Computed values

| Crystal | Space group | Functional | Result |
|---|---|---|---|
| ScHf3N2S2 | P3m1 | r2SCAN+SOC | density of states within about 0.2 eV of the Fermi energy 0.346 states/eV per atom |
| RbZn5 | P6/mmm | r2SCAN+SOC | density of states within about 0.2 eV of the Fermi energy 0.392 states/eV per atom |
| ScNi2P2 | P-3m1 | r²SCAN | density of states within about 0.2 eV of the Fermi energy 0.788 states/eV per atom; direction-averaged Drude plasma frequency 4.557 eV; unscreened plasma energy in the basal plane 4.652 eV; c-axis unscreened plasma energy 4.362 eV; ρ × λ (directional average) 10.82 10⁻¹⁶ Ω m²; basal-plane resistivity scaling figure of merit (ρ0λ) 10.43 10⁻¹⁶ Ω m² |
| SrCuZn2In | Imm2 | HSEsol | density of states within about 0.2 eV of the Fermi energy 0.446 states/eV per atom |